When a Ga atom (with a share of the trapped electrons; neighbours O at 1.85, 1.90 and 1.90 Å; nearest metal Zn at 2.71 Å; 1.59 Å from the defect) at an O vacancy (charge 0; the missing O was bonded to 1 In, 1 Ga and 1 Zn; nearest metals Ga at 1.6 Å, Zn at 1.6 Å, In at 1.9 Å, Ga at 3.5 Å and Ga at 3.6 Å) in a-InGaZnO₄ model prepared by cooling at 3 K/ps is calculated with LAK ΔSCF on r2SCAN geometries (remark: not checked against measurements; a learned potential made the glass), the ΔEB(Ga 2p) with respect to the pristine-film Ga average is -0.14 eV.

When a Ga atom (neighbours O at 1.84, 1.86 and 1.88 Å; H at 1.59 Å; nearest metal Ga at 2.97 Å; 1.59 Å from the defect) at an O vacancy holding one H (charge +1; as H on metal; the missing O was bonded to 3 Ga; nearest metals Ga at 1.9 Å, Ga at 1.9 Å, Ga at 2.6 Å, In at 3.2 Å and Ga at 3.3 Å) in amorphous In-Ga oxide (In:Ga = 1:2) is calculated with LAK ΔSCF on r2SCAN geometries (remark: not checked against measurements; a learned potential made the glass; without the cell's charged background, about 0.2 eV higher per unit of positive charge), the ΔEB(Ga 2p) with respect to the pristine-film Ga average is -0.14 eV.

We ran HSE06 ΔSCF on r2SCAN geometries on a Ga atom (with a share of the trapped electrons; neighbours O at 1.87, 1.91 and 1.91 Å; nearest metal Ga at 2.52 Å; 2.47 Å from the defect) at interstitial H (charge -1; as a hydroxyl; nearest metals Zn at 2.3 Å, Ga at 2.5 Å, Ga at 3.1 Å, Zn at 3.4 Å and Ga at 3.4 Å) in amorphous oxide of Ga and Zn in the atomic ratio 2:1 (remark: not checked against measurements; a learned potential made the glass; metals trap two of the electrons; without the cell's charged background, about 0.2 eV higher per unit of positive charge) and found that its ΔEB(Ga 2p) with respect to the pristine-film Ga average is -0.69 eV.

When a Ga atom (with a share of the trapped electrons; neighbours O at 1.87 and 1.92 Å; H at 1.69 Å; nearest metal Ga at 2.47 Å; 1.69 Å from the defect) at an O vacancy with one H 2.8 Å away (charge -1; as H on metal; the missing O was bonded to 3 Ga; the metals nearest to the vacant site are Ga at 1.5 Å, Ga at 1.7 Å, Ga at 2.2 Å, Ga at 3.2 Å and Ga at 3.3 Å) in amorphous In-Ga oxide (In:Ga = 1:5) is calculated with r2SCAN ΔSCF (remark: not checked against measurements; a learned potential made the glass; metals trap two of the electrons, and in HSE06 such forms are almost never as stable as charge +1; without the cell's charged background, about 0.2 eV higher per unit of positive charge), the ΔEB(Ga 2p) with respect to the pristine-film Ga average is -0.46 eV.

When a Ga atom (neighbours O at 1.87, 1.92, 1.94 and 2.09 Å; H at 1.78 Å; nearest metal Ga at 2.91 Å; 1.78 Å from the defect) at an O vacancy holding one H (charge +1; as H on metal; the missing O was bonded to 3 Ga; nearest metals Ga at 1.8 Å, Ga at 2.2 Å, Ga at 2.3 Å, Ga at 3.1 Å and Ga at 3.6 Å) in am-Ga₂O₃ is calculated with LAK ΔSCF on r2SCAN geometries (remark: not checked against measurements; a learned potential made the glass; without the cell's charged background, about 0.2 eV higher per unit of positive charge), the ΔEB(Ga 2p) with respect to the pristine-film Ga average is 0.37 eV.

We ran HSE06 ΔSCF on r2SCAN geometries on a Ga atom (with a share of the trapped electrons; neighbours O at 1.88, 1.89 and 1.90 Å; nearest metal Ga at 2.51 Å; 2.52 Å from the defect) at interstitial H (charge -1; as a hydroxyl; nearest metals Zn at 2.5 Å, Ga at 2.5 Å, Ga at 2.5 Å, Ga at 2.6 Å and Ga at 2.8 Å) in amorphous oxide of Ga and Zn in the atomic ratio 5:1 (remark: not checked against measurements; a learned potential made the glass; metals trap two of the electrons; includes a lasting rearrangement of the glass; without the cell's charged background, about 0.2 eV higher per unit of positive charge) and found that its ΔEB(Ga 2p) with respect to the pristine-film Ga average is -0.57 eV.

When a Ga atom (bonded to 4 O at 1.85 to 1.92 Å; 4.8 Å from the defect's centre; 1.2 Å into the amorphous In3GaZn2O8 from the interface) at an O vacancy with added H (charge +3; 1.2 Å into the amorphous In3GaZn2O8 from the interface) in a stack of amorphous Al2O3 on amorphous In3GaZn2O8 is calculated with HSE06 ΔSCF (remark: atoms' shifts narrowly missed their lab check; one small model of the interface; includes a wider rearrangement of the stack; atoms move off their sites; the passivant doesn't stay bonded at the defect), the Ga 2p binding energy shift relative to the average inside the defect-free amorphous In₃GaZn₂O₈ is 0.68 eV.

When a Ga atom (neighbours O at 1.85, 1.89 and 1.94 Å; H at 1.58 Å; nearest metal In at 3.22 Å; 1.58 Å from the defect) at an O vacancy holding one H (charge +1; as H on metal; the missing O was bonded to 1 In and 2 Ga; nearest metals Ga at 1.9 Å, Ga at 2.5 Å, In at 2.6 Å, In at 2.9 Å and Ga at 3.6 Å) in amorphous oxide of In and Ga in the atomic ratio 2:1 is calculated with r2SCAN ΔSCF (remark: not checked against measurements; a learned potential made the glass; without the cell's charged background, about 0.2 eV higher per unit of positive charge), the ΔEB(Ga 2p) with respect to the pristine-film Ga average is 0.13 eV.

When a Ga atom (bonded to 3 O at 1.83 to 1.84 Å and 1 N at 1.87 Å; bonded to the added N; 6.8 Å into the amorphous InGa3Zn2O8 from the interface) at N on O's site with added H (charge 0; 4.9 Å into the amorphous InGa3Zn2O8 from the interface) in a stack of amorphous HfO₂/amorphous InGa₃Zn₂O₈ heterostructure is calculated with HSE06 ΔSCF (remark: atoms' shifts narrowly missed their lab check; one small model of the interface; includes a wider rearrangement of the stack), the change in the same atom's Ga 2p binding energy on introducing the defect is -0.72 eV.

We ran PBEsol ΔSCF on r2SCAN geometries on the Hᵢ–V(P) center in cubic GaP (charge +2, atom: Ga with 3 P at 2.29 to 2.30 Å, 2.8 Å from the defect) (remark: such values missed their lab check, which had only other elements; one k-point can split like atoms by about 0.3 eV) and found that its Ga 2p core-level shift (CLS) referenced to the ideal bulk crystal is 1.06 eV.

We ran LAK ΔSCF on r2SCAN geometries on a Ga atom (with a share of the trapped electrons; neighbours O at 1.90, 1.90 and 2.00 Å; nearest metal Ga at 2.55 Å; 1.46 Å from the defect) at an O vacancy (charge 0; the missing O was bonded to 1 In and 2 Ga; nearest metals Ga at 1.5 Å, Ga at 1.7 Å, In at 2.3 Å, In at 3.5 Å and In at 3.6 Å) in amorphous oxide of In and Ga in the atomic ratio 1:1 (remark: not checked against measurements; a learned potential made the glass) and found that its ΔEB(Ga 2p) with respect to the pristine-film Ga average is -0.66 eV.

When a Ga atom (neighbours O at 1.81, 1.87, 1.87, 2.01 and 2.20 Å; nearest metal Zn at 2.82 Å) in amorphous In-Ga-Zn oxide (In:Ga:Zn = 5:1:3) (defect-free, quenched sample 6) is calculated with HSE06 ΔSCF on r2SCAN geometries (remark: not checked against measurements; a learned potential made the glass), the ΔEB(Ga 2p) with respect to the pristine-film Ga average is -0.12 eV.